DFT results

1. hcp Hf: optB88-vdW C33 199 GPa, C44 49.4 GPa, C66 55.1 GPa; vs experiment: C33 = 196.9 GPa (α, hcp, single crystal, 298 K, adiabatic), C44 = 55.7 GPa, C66 = 52 GPa (single crystal, 298 K)